Calculated properties

1. BeFeF4 (I41/amd, #141): r2SCAN+U volume 10 Å³ per atom
2. magnesium indium selenide (C2/m, #12), gap: G0W0, wavelength: 589, thickness: 500: r2SCAN+rVV10 with independent particles and G0W0's gap, at long wavelengths n(0) (IPA) 2.45, static birefringence Δn (IPA) 0.051
3. NaZn4As3 (R-3m, #166): DFT-r2SCAN net spin moment 0.0 μB per atom
4. beryllium silicon nitride (Pmc21, #26): DFT-r2SCAN ρ 3.26 g cm⁻³, cohesive energy of the solid 5.91 eV per atom [experimental value: BeSiN2 (wurtzite, P63mc): density 3.12 g/cm³ (pycnometric)]